Task: estimate the r²SCAN result for Y3Ru2Si3 (Cmcm, #63).
Answer: permittivity at 633 nm (ε1) 4.2 and permittivity at 633 nm (ε2) 14

Task: estimate the r²SCAN result for La3IrIn (Cmmm, #65).
Answer: permittivity at 633 nm (ε1) -0.58 and permittivity at 633 nm (ε2) 18

Task: estimate the r²SCAN result for Pd6PtIn (C2/m, #12).
Answer: permittivity at 633 nm (ε1) -13 and permittivity at 633 nm (ε2) 19

Task: estimate the r²SCAN result for Ni2AuAl (Pmmn, #59).
Answer: permittivity at 633 nm (ε1) -4.0 and permittivity at 633 nm (ε2) 18

Task: estimate the r²SCAN result for Ca4Al2Sn5 (P2/m, #10).
Answer: permittivity at 633 nm (ε1) -0.48 and permittivity at 633 nm (ε2) 23

Q: What does r²SCAN give for Dy3Ru2Ge3 (Cmcm, #63)?
A: The permittivity at 633 nm (ε1) is 4.0 and the permittivity at 633 nm (ε2) is 15.

Q: What does r²SCAN give for Pd2RuTe2 (Ibam, #72)?
A: The permittivity at 633 nm (ε1) is 5.5 and the permittivity at 633 nm (ε2) is 26.

Q: What does r2SCAN+rVV10 give for AuHg3Br (R-3m)?
A: The permittivity at 633 nm (ε1) is 5.8 and the permittivity at 633 nm (ε2) is 9.7.

Task: estimate the r²SCAN result for Cr2CoNi9 (P4/mmm, #123).
Answer: permittivity at 633 nm (ε1) -9.3 and permittivity at 633 nm (ε2) 23

Q: What does r²SCAN give for Nb3Au2 (I4/mmm, #139)?
A: The permittivity at 633 nm (ε1) is 8.7 and the permittivity at 633 nm (ε2) is 26.

Task: estimate the r²SCAN result for La2Ru3Al (P63/mmc, #194).
Answer: permittivity at 633 nm (ε1) -1.7 and permittivity at 633 nm (ε2) 27

Task: estimate the r²SCAN result for YZrGa4 (I-4m2).
Answer: permittivity at 633 nm (ε1) 8.5 and permittivity at 633 nm (ε2) 19

Q: What does r²SCAN give for CuAu2Te4 (C2/m, #12)?
A: The permittivity at 633 nm (ε1) is -14 and the permittivity at 633 nm (ε2) is 6.8.

Q: What does r²SCAN give for Sr4Cu2Au5 (P2/m, #10)?
A: The permittivity at 633 nm (ε1) is -4.3 and the permittivity at 633 nm (ε2) is 12.

Q: What does r²SCAN give for Y2Pt3AuSi4 (P-4m2)?
A: The permittivity at 633 nm (ε1) is -2.1 and the permittivity at 633 nm (ε2) is 11.

Task: estimate the r²SCAN result for MoCrNiIr (Pmmm, #47).
Answer: permittivity at 633 nm (ε1) 0.71 and permittivity at 633 nm (ε2) 47